First-principles data

Within r2SCAN+rVV10, the (010) surface of SnPO3F (space group P21/c) is found to have a surface energy per unit area of 0.2 J m⁻².

La$_5$Sb$_4$S(310) surface (space group I4/m, No. 87) was studied in r2SCAN meta-GGA, where its surface energy per unit area equals 0.5 J m⁻².

Within r2SCAN meta-GGA, In$_2$ZnY$_3$(01$\bar{1}$2) surface (space group P$\bar{3}$m1, No. 164) is found to have a surface energy per unit area of 1.1 J m⁻².

Within r2SCAN meta-GGA, the (103) surface of LaMg2H7 (space group P41212) is found to have a surface energy per unit area of 0.7 J m⁻².